First-principles data

At the r2SCAN+SOC level, CeAg3Sb2 [P-3m1] shows a net magnetization of 0.16 μB/atom.